GaAs/Si with a cation-terminated interface at +1.35% strain; our DFT code (r²SCAN) (remark: positive if it keeps its carrier in the second material); valence-band offset ΔE_v: 0.309 eV; ΔE_c: 0.165 eV
anion-initiated Al3InAs4 on Ge7Sn under +0.2% strain; VASP (LAK) (remark: positive if it keeps its carrier in the second material); valence-band offset ΔE_v: 0.807 eV; ΔE_c: 1.18 eV
AlInAs2 on −2%-strained Al3GaAs2Sb2 (cation first); our DFT code (LDA) (remark: positive if it keeps its carrier in the second material); valence-band offset ΔE_v: 0.282 eV; ΔE_c: -0.0160 eV
AlIn3As3Sb on AlGa3Sb4 at +0% strain, cation first; our DFT code (PBE) (remark: positive if it keeps its carrier in the second material); valence-band offset ΔE_v: 0.348 eV; ΔE_c: -0.546 eV
GaIn3P4 on +2.5%-strained GaAs (cation first); our DFT code (PBE) (remark: positive if it keeps its carrier in the second material); valence-band offset ΔE_v: 0.423 eV; ΔE_c: 0.290 eV
CdS on +0.8%-strained Ga3InAs4 (cation first); VASP (LAK) (remark: positive if it keeps its carrier in the second material); valence-band offset ΔE_v: 1.66 eV; ΔE_c: -0.543 eV
MgCd3S3Te on −1.15%-strained GaIn3As4 (cation first); HSE06 with PBE spin-orbit shift and PBE potential alignment (remark: positive if it keeps its carrier in the second material); valence-band offset ΔE_v: 1.48 eV; ΔE_c: -0.0504 eV
In4PAs3 on AlGaSb2 at −1% strain, anion first; HSE06 with PBE spin-orbit shift and PBE potential alignment (remark: positive if it keeps its carrier in the second material); valence-band offset ΔE_v: 0.431 eV; ΔE_c: -0.802 eV
cation-first In4PAs3/Al3GaSb4 at +0% strain with Ge–Ge pairs; HSE06 with PBE spin-orbit shift and PBE potential alignment (remark: positive if it keeps its carrier in the second material); valence-band offset ΔE_v: 0.524 eV; ΔE_c: -1.06 eV
GaInAsSb on −1%-strained In4As3Sb (cation first); VASP (LAK) (remark: positive if it keeps its carrier in the second material); valence-band offset ΔE_v: -0.205 eV; ΔE_c: 0.0658 eV
Ga3InP4 on −1%-strained GaAs (cation first); VASP (PBE) (remark: positive if it keeps its carrier in the second material); valence-band offset ΔE_v: 0.417 eV; ΔE_c: 0.272 eV
AlSb on InSb at −1% strain, cation first; our DFT code (LDA) (remark: positive if it keeps its carrier in the second material); valence-band offset ΔE_v: 0.266 eV; ΔE_c: 0.904 eV